Calculated properties

compound; space group; case; method; remark; result
tetragonal tungsten molybdenum selenide (W3MoSe12); No. 75; -; r²SCAN; -; hole mass (harmonic mean over directions) 0.955 m_e
HfZrTiSiO8; P2; -2% biaxial strain in the (100) plane; GGA-PBE; doubtful; hole mass (harmonic mean over directions) 2.601 m_e
β-Y2Si2O7; C2/m; +1% uniaxial strain along [001]; r²SCAN; doubtful; hole mass (harmonic mean over directions) 2.614 m_e
orthorhombic Cs2Au2I3Cl3; No. 42; -3.6% [001] uniaxial strain, lateral dimensions fixed; GGA-PBE; -; "hole mass (harmonic mean over directions) 0.166 m_e; uniaxial stress, positive in tension -0.730 GPa"